HSE06 gives LaCe2SnO in P4/mmm a DOS near EF (about ±0.2 eV) of 0.714 states/eV per atom, a spin polarization near the Fermi level of 14.02 % and a largest single-site spin moment (m_max) of 1.015 Bohr magnetons. HSE06+D3(BJ) predicts that In2Sb2S3Te3 in P2/m (+1.2% shear strain between [100] and [010]) has a DOS near EF (about ±0.2 eV) of 0.165 states/eV per atom. HSE06 gives tetragonal NiAg₈ in I4/mmm, tetragonal (lattice fixed to that of Pt₈Ni) a DOS near EF (about ±0.2 eV) of 0.230 states/eV per atom. r2SCAN-L gives ReFe2Al in F-43m a DOS near EF (about ±0.2 eV) of 1.077 states/eV per atom, a mean magnitude of the group velocity on the Fermi surface of 2.250 10⁵ m/s, a spin polarization near the Fermi level of 21.43 % and a largest single-site spin moment (m_max) of 2.098 Bohr magnetons. r2SCAN gives FeCoSi in P3m1 a DOS near EF (about ±0.2 eV) of 0.233 states/eV per atom, a spin polarization near the Fermi level of 95.42 % and a largest single-site spin moment (m_max) of 2.861 Bohr magnetons. PBEsol predicts that rhombohedral Sc₃N in R3̄c, rhombohedral has a DOS near EF (about ±0.2 eV) of 1.321 states/eV per atom. LDA gives Ge in P6/mmm a DOS near EF (about ±0.2 eV) of 0.396 states/eV per atom and a mean magnitude of the group velocity on the Fermi surface of 15.31 10⁵ m/s. MS-PBEl predicts that hexagonal Al₂Cu₃La in P6/mmm, hexagonal (lattice fixed to that of LaAg₃Al₂) has a DOS near EF (about ±0.2 eV) of 0.556 states/eV per atom. TASK gives hexagonal MoV₂S₄Se₂ in P6̄m2, hexagonal (lattice fixed to that of W₂MoS₄Se₂) a DOS near EF (about ±0.2 eV) of 0.092 states/eV per atom, a spin polarization near the Fermi level of 50.39 % and a largest single-site spin moment (m_max) of 1.271 Bohr magnetons. r2SCAN gives Sr2RhZn in R3m a DOS near EF (about ±0.2 eV) of 0.718 states/eV per atom and a mean magnitude of the group velocity on the Fermi surface of 4.280 10⁵ m/s. TM gives Mo2VSi2 in P4/mbm (+1.2% biaxial strain in the (001) plane) a DOS near EF (about ±0.2 eV) of 0.821 states/eV per atom. r2SCAN+rVV10 predicts that cubic VHf₃N in Pm3̄m, cubic has a DOS near EF (about ±0.2 eV) of 0.685 states/eV per atom. MS-PBEl predicts that orthorhombic Pd₂Ru₃Ta₃ in Pmmm, orthorhombic (-0.75% equibiaxial strain in (100)) has a DOS near EF (about ±0.2 eV) of 0.703 states/eV per atom. OFR2 gives monoclinic ReW₂SSe₅ in Cm, monoclinic a DOS near EF (about ±0.2 eV) of 0.445 states/eV per atom. PBEsol gives Zr2MoSb in P4/mmm a DOS near EF (about ±0.2 eV) of 0.674 states/eV per atom and a mean magnitude of the group velocity on the Fermi surface of 4.258 10⁵ m/s. HSE06+D3(BJ) predicts that Hf3S5Te in P3m1 (+4.5% shear strain between [11-20] and [0001]) has a DOS near EF (about ±0.2 eV) of 0.144 states/eV per atom. BEEF-vdW gives tetragonal Ni₃Pt₂Mo₃Mn₂ in P4/mmm, tetragonal (+1% equibiaxial strain in (110)) a DOS near EF (about ±0.2 eV) of 0.840 states/eV per atom, a spin polarization near the Fermi level of -6.89 % and a largest single-site spin moment (m_max) of 3.445 Bohr magnetons. r2SCAN predicts that HfTiCo2Ge4 in P4mm has a DOS near EF (about ±0.2 eV) of 0.485 states/eV per atom, an arithmetic mean of the Voigt and Reuss shear moduli of 84.85 GPa, a Young's modulus E in the Hill approximation of 211.7 GPa, a C11 of 241.6 GPa, a C12 of 101.9 GPa and a C13 of 95.77 GPa. SOGGA predicts that Ti3NbC2N2 in R-3m (at 9 GPa) has a DOS near EF (about ±0.2 eV) of 0.344 states/eV per atom. mBEEF gives monoclinic Sn₄CuAu₂ in C2/m, monoclinic (1 GPa) a DOS near EF (about ±0.2 eV) of 0.310 states/eV per atom. r2SCAN+SOC predicts that trigonal Zn₆IrEuBa in P3m1, trigonal has a DOS near EF (about ±0.2 eV) of 0.655 states/eV per atom, a largest single-site spin moment (m_max) of 6.462 Bohr magnetons and a max. abs. orbital moment on a single atom of 0.315 Bohr magnetons. TM predicts that rhombohedral CoIr₂Hf₄ in R3̄m, rhombohedral has a DOS near EF (about ±0.2 eV) of 0.531 states/eV per atom, a spin polarization near the Fermi level of 36.05 % and a largest single-site spin moment (m_max) of 1.167 Bohr magnetons. HSE06 predicts that orthorhombic AgTa₂ in Fmmm, orthorhombic has a DOS near EF (about ±0.2 eV) of 0.481 states/eV per atom and a mean magnitude of the group velocity on the Fermi surface of 5.487 10⁵ m/s. r2SCAN+D4 gives tetragonal AlBa₂O₄ in I4/mmm, tetragonal (lattice fixed to that of Ba₂InO₄) a DOS near EF (about ±0.2 eV) of 0.931 states/eV per atom. optPBE-vdW gives tetragonal PdRh in I4₁/amd, tetragonal a DOS near EF (about ±0.2 eV) of 1.872 states/eV per atom and a mean magnitude of the group velocity on the Fermi surface of 2.837 10⁵ m/s. optPBE-vdW predicts that cubic MgCr₄Mo in F4̄3m, cubic has a DOS near EF (about ±0.2 eV) of 0.481 states/eV per atom. v2-sregTM gives tetragonal Al₃Ni₄MgCa₂ in P4̄m2, tetragonal (uniaxial strain ∥ [001]: +0.8%) (remark: doubtful) a DOS near EF (about ±0.2 eV) of 0.600 states/eV per atom. PBEsol predicts that rhombohedral Al₄Ni₂PtIr in R3̄m, rhombohedral has a DOS near EF (about ±0.2 eV) of 0.407 states/eV per atom, an arithmetic mean of the Voigt and Reuss shear moduli of 57.54 GPa, a Young's modulus E in the Hill approximation of 157.2 GPa, a C11 of 316.2 GPa, a C12 of 152.2 GPa and a C13 of 121.4 GPa. r2SCAN+SOC gives cubic Cr₇Ge in Pm3̄, cubic (-2% equibiaxial strain in (111)) a DOS near EF (about ±0.2 eV) of 0.764 states/eV per atom. PBEsol gives MnP-type PdGe in Pnma (at 7.5 GPa) a DOS near EF (about ±0.2 eV) of 0.227 states/eV per atom. r2SCAN gives rhombohedral Ga₄NiFe₂Y in R3̄m, rhombohedral a DOS near EF (about ±0.2 eV) of 0.448 states/eV per atom, a spin polarization near the Fermi level of -10.51 %, an arithmetic mean of the Voigt and Reuss shear moduli of 41.36 GPa, a Young's modulus E in the Hill approximation of 109.6 GPa, a C11 of 198.2 GPa and a C12 of 89.98 GPa. r2SCAN+D4 predicts that MgZn2 in C2/c (+1.5% biaxial strain in the (001) plane) has a DOS near EF (about ±0.2 eV) of 0.251 states/eV per atom.